DFT results

clean hexagonal La2O3(0001) after uptake of 0.8 HBr/nm², in-plane supercell area: 1.20 nm2
functional: r2SCAN+rVV10
remark: from a provisional projection
average ICOHP of the H-O bonds for added H coordinated to 1 O: -9.28 eV
mean ICOBI per H–O bond, added H with 1 O neighbors: 0.79